Simulation summary

ZnHgBa4Cu2O8 (space group I4/mmm, no. 139)
functional: revTPSS
electronic DOS in a window of about ±0.4 eV centered on the Fermi energy: 0.098 states/eV per atom

Cu7Al (space group Fm-3m, no. 225), neutral copper vacancy (next to 2 Al and 10 Cu), cell size N_atoms = 32
functional: MS-B86bl
electronic DOS in a window of about ±0.4 eV centered on the Fermi energy: 0.297 states/eV per atom

ZrNbSnS6 (space group P3m1, no. 156)
functional: OFR2
electronic DOS in a window of about ±0.4 eV centered on the Fermi energy: 0.270 states/eV per atom

MoMnInC (space group P-3m1, no. 164)
functional: r²SCAN+rVV10
electronic DOS in a window of about ±0.4 eV centered on the Fermi energy: 0.437 states/eV per atom
degree of spin polarisation around E_F: -16.39 %
maximum local spin moment: 2.568 Bohr magnetons